Simulation summary

Calculations on Ag₅ZnGa₆ (C2/m) with r²SCAN yield a nearest neighbours (Zn–Ga) of 2.74 Å and a nearest neighbours (Ag–Ga) of 2.76 Å. With r²SCAN+U+rVV10, we obtain for KVCl₅ (Imm2) a net magnetic moment of 0.14 μB per atom. With HSE06, we obtain for MgMnF₅ (P1̄) a sizes of the largest moments within atomic spheres (Mn) of 3.27 μB. Calculations on MgNb₂Rh₂ (P4/mbm) with r²SCAN yield a quadrupole coupling size (Nb) of 53.5 MHz, a highest NQR line (Nb) of 8.67 MHz, a field gradient Vzz (Rh) of 0.93 ×10²¹ V/m² and a field gradient's asymmetry (Rh) of 1. Calculations on TaCrP (P4/nmm) with r²SCAN yield an absorption of a small sphere in water (400 to 700 nm) of 9.8 μm²/μm³ and an absorption of a small sphere in water (700 to 1350 nm) of 3.6 μm²/μm³. Calculations on EuAu (Pnma) with r²SCAN yield a formation energy of -0.87 eV per atom. Calculations on BaEu2CoO5 (Immm) with r²SCAN+U yield a formation energy of -2.74 eV per atom. Calculations on PtZnIn (F4̄3m) with r²SCAN yield a states at Fermi level with spin-orbit coupling of 0.39 per eV per atom. With r²SCAN, we obtain for Ba2Mg4Zn3Ga (P-4m2) a states at the Fermi level of 0.56 per eV per atom. Calculations on Li₂Rh₂GeO₆ (C2/m) with r²SCAN + spin-orbit coupling yield a valence spin splitting of 0.00 meV, a valence spin splitting coefficient α of 0.00 eV Å, a conduction spin splitting of 0.00 meV and a conduction spin splitting coefficient α of 0.00 eV Å. With r²SCAN, we obtain for FeNi₁₄As (P4/mmm) a nearest neighbours (Ni–Ni) of 2.46 Å, a nearest neighbours (Fe–Ni) of 2.48 Å and a nearest neighbours (Ni–As) of 2.49 Å. Calculations on ScPd₃Sn (Cmcm) with r²SCAN yield an electrons per atom (filled shells, Sc 3d) of 1.7, a band centre from the Fermi level (filled shells, Sc 3d) of -2.63 eV, an electrons per atom (filled shells, Pd 4d) of 9.4, a band centre from the Fermi level (filled shells, Pd 4d) of -3.18 eV, an electrons per atom (filled shells, Sn 5s) of 1.3 and a band centre from the Fermi level (filled shells, Sn 5s) of -8.23 eV. Calculations on Li2CuP (P63/mmc) with r²SCAN yield an interband ε2 (3 eV) of 9.9 and an interband ε2 (5 eV) of 9.1. Calculations on Cs₂Pt₃USe₆ (Fmmm) with r²SCAN+rVV10 yield a mean electron effective mass of 1.80 electron masses. Calculations on Ca₃Pd₇Ga₂ (R3̄m) with r²SCAN yield a width of hyperbolic range of 0.00 eV and a mean interband ε2 from 800 to 2500 nm of 44. With r²SCAN, we obtain for Nd₂Cu(SO₄)₂(TeO₃)₂ (P1̄) (remark: 4f levels left out; 4f moments left out) a gap slope with pressure of 42.5 meV/GPa, a calculated gap slope with log volume of -2.11 eV, a calculated least direct gap slope with log volume of -2.08 eV, a log moment slope with log volume of -0.05 and a hydrostatic bulk modulus of 49.7 GPa.